| Crystal | Space group | Theory | Result |
|---|---|---|---|
| V3PtGeSi3 | P4mm | r²SCAN | E_f -0.14 eV per atom |
| In2AlBP4 | Amm2 | GGA-PBEsol | V/N 20.2 Å³ per atom |